Calculated properties

* monoclinic HfO2 in P21/c, S on O's site next to interstitial Cu, charge +1, on the O site with 3 Hf at 2.04 to 2.14 Å, atom: Hf with 6 O at 2.06 to 2.31 Å, 1 S at 2.43 Å and 1 Cu at 2.66 Å, 2.4 Å from the defect: r2SCAN ΔSCF (remark: such values missed their lab check, which had only other elements; the frozen core may make Hf's shifts 10 to 20% too large) Hf 4f core-level binding energy shift from the defect-free crystal -0.09 eV, Hf 4f initial-state CLS vs. defect-free bulk 0.14 eV, screening contribution to the Hf 4f binding-energy shift with respect to the pristine crystal -0.23 eV
* amorphous 3:1:1 indium-gallium-zinc oxide, O atom (bonded to 2 In and 1 Zn; 3.83 Å from the defect) at an O vacancy holding one H (charge +1; as H on metal; the missing O was bonded to 3 In and 1 Zn; nearest metals In at 2.1 Å, In at 2.2 Å, Zn at 2.6 Å, In at 2.7 Å and Zn at 2.9 Å): r2SCAN (remark: not checked against measurements; a learned potential made the glass; without the cell's charged background, about 0.2 eV higher per unit of positive charge; with the core hole its sign may differ) initial-state O 1s core-level binding energy shift relative to the O average in the defect-free film 0.52 eV, initial-state oxygen 1s core-electron binding energy minus that of the same atom without the defect 0.20 eV
* entrance-channel complex of the gas-phase HfF4 + SiH(CH3)3 → HfHF3 + SiF(CH3)3 exchange reaction, S = 0: ωB97X-D3(BJ) r_Hf–F (bond cleaved in the reaction) 1.92 Å, Mayer bond order of the Hf–F bond broken in the reaction 0.92, r_Si–H (bond cleaved in the reaction) 1.52 Å, Mayer bond order of the Si–H bond broken in the reaction 0.74, Hf-H bond distance (bond that forms during the reaction) 2.20 Å, bond order (Mayer) of the Hf–H bond formed on going from reactants to products 0.18
* Si-site C complexed with H in the vicinity of the Si(001)–Si4O5N2 interface, at a depth of 3.5 Å in the Si from interface 1: TASK (remark: one site in one model; one charge is only metastable; the same calculation in HSE06 missed its lab check) trap energy ET − EV for the +1/0 transition, referenced to the Si valence band -0.02 eV
* elementary step Si3H8* → SiH3SiH2* + SiH3* on the Si-terminated tetragonal MoSi2(112) slab bearing 6.5 Br per nm², lateral cell area: 1.24 nm²: harmonic transition-state theory on r2SCAN+rVV10//rev-vdW-DF2 (remark: the same calculation in rev-vdW-DF2 missed its lab check on clean surfaces' barriers; the surface itself rearranges; the layer has a lower arrangement that the search missed; the barrier may be too high, as the path starts above the reactants' lowest state; the layer rearranges into a higher form than its reference, and a lower one may exist) log10(k1/s⁻¹), forward step, T = 200 °C -8.5, log10(k1/s⁻¹), forward step, T = 300 °C -5.1, log10(k1/s⁻¹), forward step, T = 400 °C -2.7
* rhombohedral YOF in R-3m, no. 166, Li atom occupying an Y lattice site (LiY): HSE06 (remark: this charge state isn't settled) d_min(Li–F), q = +1 1.96 Å, displacement of Li from the lattice site in charge state +1 0.80 Å, d_min(Li–O), q = 0 1.95 Å, displacement of Li from the lattice site in charge state 0 0.47 Å
* gaseous SeMe(OSiMe3), name: methyl(trimethylsiloxo)selenium: binary-encounter-Bethe (BEB) theory on G0W0 levels//ωB97X-D3(BJ) (remark: not checked against measurements) electron-impact ionization rate constant (Maxwellian EEDF, Te = 2 eV) 7.1e-16 m³/s, electron-impact ionization rate constant (Maxwellian EEDF, Te = 3 eV) 5.2e-15 m³/s, electron-impact ionization rate constant (Maxwellian EEDF, Te = 5 eV) 3.2e-14 m³/s, electron-impact ionization rate constant (Maxwellian EEDF, Te = 10 eV) 1.6e-13 m³/s
* Al3Sc in Pm-3m, no. 221, vacancy-mediated migration of Be, substitutional on the Al site, paired with V_Al: optB86b-vdW on r2SCAN geometries (remark: not checked against measurements) vacancy–solute binding energy, positive for attraction -0.05 eV
* pristine In0.5Ga0.5As(110), recoil ejection of As from the surface, kick 25° from the outward normal at a random open azimuth to the As atom, which has 2 As-In and 1 As-Ga bonds to the surface and is outermost, 1.46 nm² cell at 0 K, one trajectory after a recoil of 7.719 eV: r2SCAN molecular dynamics net upward shift of the arsenic atom 156.65 fs into the trajectory 3.55 Å, net upward shift of the arsenic atom 197.37 fs into the trajectory 4.02 Å, net upward shift of the arsenic atom 252.64 fs into the trajectory 4.54 Å
* TaIr in Pmma, no. 51: PBEsol (remark: not checked against measurements; the lattice has imaginary phonons at 295 K in one or more functionals) squared Drude plasma frequency (ħω_p)² along a 20.7 eV², (ħω_p,b)² 40.5 eV², c-axis Drude plasma energy squared 30.0 eV²
* amorphous indium gallium oxide with an atomic In:Ga ratio of 1:1, O atom (bonded to 2 In and 2 Ga at 1.84 to 2.53 Å), defect-free, melt-quenched sample 7: HSE06 on r2SCAN geometries (remark: such values missed their lab check; a learned potential made the glass) ¹⁷O QCC (C_Q) -3.79 MHz
* reactant complex of the gas-phase ligand exchange Ni(acac)2 + Si2H6 → NiH(acac) + CH3C(O)CHC(CH3)OSiH2SiH3, triplet; acac: acetylacetonate: ωB97X-D3(BJ) overall charge on the first reactant's atoms by Hirshfeld (stockholder) partitioning 0.02 e, spin density summed over the first reactant's atoms 1.96
* lone Ni adatom at a square-microfaceted A step on Rh(111): r2SCAN+rVV10 (remark: the slab's magnetism may be an artefact) energy at the lower step edge relative to the terrace -0.994 eV
* amorphous In-Ga oxide (In:Ga = 1:5), In atom (neighbours O at 2.14, 2.17, 2.24, 2.25 and 2.40 Å; H at 1.72 Å; nearest metal Ga at 3.11 Å; 1.72 Å from the defect) at interstitial H (charge -1; as H on metal; nearest metals In at 1.7 Å, Ga at 2.3 Å, Ga at 2.7 Å, Ga at 2.9 Å and Ga at 3.0 Å): LAK on r2SCAN geometries (remark: such values missed their lab check, which had only other elements; a learned potential made the glass; usually not the lowest form at this charge; includes a lasting rearrangement of the glass) nuclear quadrupole interaction constant C_Q(¹¹⁵In) -405 MHz, asymmetry ηQ of the quadrupole coupling tensor 0.67
* the reaction SiN(CH3)2* + H* → HN(CH3)2* + Si* on Si-terminated ZrSi2(021) (axes c < a < b): rev-vdW-DF2 (remark: this method missed its lab check; the saddle is only one stage's, and another may be higher; DFT didn't follow the whole path) reaction barrier referenced to the separately adsorbed reactants 1.75 eV
* cubic CeO2, Pt atom occupying a Ce lattice site (PtCe): r2SCAN d_min(Pt–O), q = 0 2.07 Å, displacement of Pt from the lattice site in charge state 0 0.00 Å, d_min(Pt–O), q = -2 1.99 Å, displacement of Pt from the lattice site in charge state -2 1.24 Å
* Si3N4 on the polar planes of Al0.25Ga0.75N, Si atom (bonded to 4 N at 1.73 to 1.80 Å; 1.8 Å from the defect's centre; 1.2 Å into the amorphous Si3N4 from the interface at the N face (000-1) of Al0.25Ga0.75N) at an N dangling bond (backed by two Ga and one Al) (charge +1; 0.6 Å into the Al0.25Ga0.75N from the interface at the N face (000-1) of Al0.25Ga0.75N) in a stack: r2SCAN ΔSCF on HSE06 geometries (remark: atoms' shifts narrowly missed their lab check; one small model of the interface; the defect has rebonded away from its first site; the frozen core made Si's shifts 12% too large in test molecules) Si 2p core-level shift (CLS) referenced to the same atom in the defect-free cell 0.70 eV
* adsorbate-free Ru(0001), band of the Ru-F stretch of F bonded to Ru and W (mixed with the Ru-W stretch of W bonded to four F and three Ru; one mode per cell) at the reacting site before the step WF4* → WF3* + F* (earlier: WF6 dissociates at its bond to F, then the fragment gives F to the face), A_cell = 1.0 nm²: rev-vdW-DF2 average length of the stretching bonds 2.253 Å
* 4H-SiC, vacancy-Mg pair (VSi–MgSi), Si(k) and Si(k) sites, total magnetization 1 μ_B (q = +1) and 0 μ_B (q = 0): HISS (remark: the spin is unsure; may be a broken-symmetry spin state; the same atoms are lower as another defect; such barriers missed their lab check, and real ones can be far lower) ΔEb for h⁺ capture (Marcus), initial charge state 0 0.00 eV
* atomic Cl adsorbed on Si-terminated C54-TiSi2(111) precovered with 1.7 C6H6 per nm², lateral cell area: 1.82 nm²: optB88-vdW//rev-vdW-DF2 (remark: the same calculation in rev-vdW-DF2 missed its lab check on clean surfaces; the clean surface's cell may differ in width) adsorption energy penalty vs. the clean surface (positive = weaker binding) -0.11 eV
* clean (0001) surface of hexagonal La2O3, F atom (in ClF; bonded to Cl) of reacted ClF3 (split into ClF (on La) and 2 × F (on La)), coverage 0.83 × 10¹⁴ cm⁻²: HSE06 ΔSCF on r2SCAN+rVV10 geometries (remark: its lab check passed, but had no case like this; other products may be lower; a little less sure, as it converged slowly) binding energy Eb of the fluorine 1s level with respect to the vacuum level of the surface without adsorbates (calibrated to one measured line) 690.01 eV
* β-Si3N4(0001) with 6.0 NH2/nm² and 6.0 NH/nm², band of the symmetric N-H stretch of weakly hydrogen-bonded NH2 bonded to Si (one mode per cell) at the reacting site after the step N-H* + Si(nPr)(OMe)3 → N-Si(nPr)(OMe)2* + MeOH, A_cell = 1.5 nm²: rev-vdW-DF2 (remark: the product may have lower forms) average length of the stretching bonds 1.022 Å
* ZrO2:(Ca,W) in the polar Pca2₁ phase, on 3.12% and 3.12% of cation sites respectively, stress-free, one Zr30CaWO64 SQS, monodomain, 1 = long axis, 3 = polarization direction with fluorite as the nonpolar reference: r2SCAN+rVV10 (remark: not checked against measurements) stiffness tensor element c44 85 GPa, stiffness tensor element c55 84 GPa, stiffness tensor element c66 121 GPa
* unsupported (210) nanosheet comprising 8 cationic layers of antipolar Pbca-Hf0.5Zr0.5O2, indices based on a 10.0 × 5.2 × 5.1 Å unit cell, layered Hf/Zr ordering, 6 adsorbed H2O per face, 73 Å² surface cell: r2SCAN+rVV10 (remark: not checked against measurements; sensitive to the arrangement of H) ECoN in cation layer 7 (numbered from the side with the higher vacuum level) 6.8, ECoN in cation layer 8 (numbered from the side with the higher vacuum level) 6.8
* TaSi2 in P6222, no. 180, N interstitial (N(i)), N absorbed from N2 gas into its preferred site, coordinated to 2 Si and 1 Ta: PBEsol on rescaled r2SCAN geometries (remark: not checked against measurements) solution energy without ZPE correction 1.64 eV, energy of dissolution (r2SCAN ZPVE included) 1.68 eV
* α-cristobalite SiO2 (101) with a trimethylsiloxy grafting density of 2.4 nm⁻² and a surface OH density of 2.4 nm⁻², N atom (in a molecule with no bond to the surface; bonded to 2 C and W; one of 2 alike) of intact adsorbed W(NtBu)2(NMe2)2, coverage 0.61 × 10¹⁴ cm⁻²: HSE06 ΔSCF on r2SCAN+rVV10 geometries (remark: its lab check passed, but had no case like this; one of several forms of this termination) binding energy Eb of the nitrogen 1s level with respect to the vacuum level of the surface without adsorbates (calibrated to one measured line) 402.49 eV
* aqueous-phase hydrolysis of the Si-Ge linkage by water in the SiF3-GeH3 cluster representing SiGe, in neat water with 3 additional explicit waters, associative route: ωB97M-V/C-PCM//B3LYP-D4 (remark: this method missed its lab check) ΔGPC relative to isolated reactants (T = 25 °C) -77.4 kJ mol⁻¹
* wurtzite GaN in P63mc, interstitial F next to interstitial F, charge -2, Cs symmetry, local vibrational mode: the 2nd highest of 3 found about its light atoms, shared by the defect's F and F, in a phonon gap: RPBE at r2SCAN's lattice (remark: its lab check passed, but had no case like this) harmonic mode frequency ω (72-site supercell, Brillouin zone sampled at one point) 415 cm-1
* CH3CCH adsorbed on Al-terminated NiAl(100): RPBE//rev-vdW-DF2 (remark: the same calculation in rev-vdW-DF2 missed its lab check) E_ads (negative if bound) -2.15 eV, ΔE_form (ref. CH4(g) and H2(g)) 2.82 eV
* α-Al2O3 in R-3c, no. 167, N-Cl pair (NO–ClO), global-minimum configuration found for each charge state: r2SCAN (remark: not checked against measurements) defect relaxation volume for q = 0 14.0 Å³, rate of change of formation energy with (001) in-plane biaxial tensile strain at charge 0 -351 meV/%, lowest slope of formation energy vs. tensile strain among defect orientations, uniaxial stress along [100], charge 0 -139 meV/%, strain derivative of the defect formation energy for uniaxial stress along [100] (tensile strain positive), charge state 0, maximum over defect orientations -107 meV/%
* Os in P63/mmc, dissolved Be: r2SCAN (remark: this method missed its lab check on differences between solutes) equilibrium Ea for diffusion via vacancies, from the ground-state site 5.43 eV
* Ti5Si3 in P63/mcm, no. 193, chlorine trapped by the silicon vacancy, 9 Ti and 2 Si around the chlorine atom: r2SCAN smallest ħω of the three localized Cl modes in a rigid host lattice 18 meV, Cl LVM energy (middle of 3 modes, fixed host) 26 meV, energy of the highest of the three local vibrational modes of Cl in a frozen host lattice 30 meV